Calculated properties

We ran BEEF-vdW on S4SeSr6Te in C2/m (remark: doubtful) and found that its electron effective mass is 0.43 electron masses.
When Ba2OS3Sr2 in I4/mmm is calculated with SG4, the electron effective mass is 0.43 electron masses.
We ran HSE06+D3 on GaSe2 in P-1 and found that its electron effective mass is 0.32 electron masses.
When MgPb3S4 in R-3m is calculated with GGA-PBEsol (remark: doubtful: the gap is so narrow that the bands may be inverted), the electron effective mass is 0.26 electron masses.